Computed values

PBE+D3(BJ) predicts that a sheet of WMoSe3Te (Pmn21) (1 layer) has a formation energy of -0.4 eV/atom.
GGA-PBEsol predicts that the diamond cubic Si (111) surface (Fd$\bar{3}$m) (9.4 Å film, hydrogen-capped) has an ionization potential of 4.8 eV.
PW91 predicts that Sc3AlGaN5 (Imm2) (remark: doubtful: it includes the strain energy of another functional's geometry) has an energy of mixing from Sc3Al2N5 and Sc3Ga2N5 in the Immm structure of 4.279 meV/atom.
GGA-PBE predicts that Cu at the Mg position (site 1 of 2) in MgZn$_{2}$O$_{3}$ (P3m1) (1 in 6) has a substitution energy of 5.0 eV.
PBE+D3(BJ) gives the ZnPbNP (11$\bar{2}$0) surface (P3m1) (3.8 Å film) (remark: doubtful: it includes the strain energy of another functional's geometry) a surface energy of 0.8 J/m2.
GGA-PBEsol gives GeSiCSn (P3m1) a volume of 18 Å³/atom.
GGA-PBEsol predicts that the (001) surface of MoAlB MAB phase (Cmcm) (7.7 Å film) has a surface energy of 3.1 J/m2.
r2SCAN+rVV10 gives the epsilon-Cu$_{3}$Sn (100) surface (Pmmn) (6.4 Å film) a density of states within about 0.2 eV of the Fermi level of 0.358 states/eV per atom.
r²SCAN predicts that P at the O position (next to 2 Mg and 4 Zn) in MgZn$_{3}$O$_{4}$ (Pm$\bar{3}$m) (1 in 16) has a substitution energy of 7.1 eV.
GGA-PBE predicts that an ultrathin sheet of WMoO$_{6}$ (Pmc2$_{1}$) (1 layer) has a theoretical smallest direct gap of 2.159 eV.
MACE-MPA-0+D3(BJ) (machine-learned potential) gives HfSn$_{3}$O$_{8}$ (I$\bar{4}$2m) a volume of 11 Å³/atom.
GGA-PBEsol gives Mg at the Ag position in LaAg$_{2}$ (Imma) (1 in 16) a substitution energy of 0.2 eV.
r²SCAN gives TaWSe$_{3}$Te (P3m1) (remark: doubtful) a density of states within about 0.4 eV of the Fermi level of 0.406 states/eV per atom.
r²SCAN predicts that Al at the Sn position in BaSnZr$_{2}$O$_{6}$ (Pmm2) (1 in 4) has a mean distance from the doped site to its 4 nearest neighbours of 1.831 Å and a change in volume per atom of 0.464 %.
r2SCAN+D3(BJ) gives NbSSe (Pm) (remark: doubtful) a density of states within about 0.4 eV of the Fermi level of 0.584 states/eV per atom.
WC gives InGa$_{3}$SbAs$_{3}$ (Amm2) a theoretical band gap of 0.0 eV.
GGA-PBE predicts that orthorhombic SrCuO$_{2}$ has a density of states within about 0.4 eV of the Fermi level of 0.188 states/eV per atom.
GGA-PBEsol gives Si substituting for As in CsKAs2F12 (P-1) (25% Si) a lattice constant a of 5.057 Å, a lattice constant b of 5.084 Å, a lattice constant c of 10.27 Å, a mean distance from the doped site to its 6 nearest neighbours of 1.692 Å and a change in volume per atom of -0.755 %.
LDA predicts that Rh3Al (P63/mmc) (remark: doubtful: it includes the strain energy of another functional's geometry) has a formation energy of -0.5 eV/atom.
GGA-PBE gives the zinc-blende CdS (110) surface (16.7 Å film) a surface energy of 0.4 J/m2.
GGA-PBE gives a neutral interstitial H atom in TiNbAl$_{6}$ (C2/m) (24-atom cell) a density of states within about 0.4 eV of the Fermi level of 0.259 states/eV per atom.
r²SCAN predicts that the orthorhombic ZnSiN$_{2}$ (100) surface (Pna2$_{1}$) (13.1 Å film) has an electron affinity of 3.2 eV.
GGA-PBEsol predicts that InGaAsSb (R3m) has a density of states within about 0.4 eV of the Fermi level of 0.134 states/eV per atom.
r2SCAN+D3(BJ)-ATM gives the scheelite ThGeO$_{4}$ (001) surface (11.5 Å film) a surface energy of 1.2 J/m2.